Simulation summary

At the phonons at Γ and the response to a field (r2SCAN+rVV10) level, rhombohedral Ba2 Br1 Sb1 in R-3m shows a DC dielectric constant specified in the AMSET settings of 13.2 and an effective polar-optical-phonon (POP) energy of 16 meV. According to phonons at Γ and the response to a field (r2SCAN), triclinic Bi3 O7 Sb1 in P-1 has a DC dielectric constant specified in the AMSET settings of 37.5 and an effective polar-optical-phonon (POP) energy of 46 meV.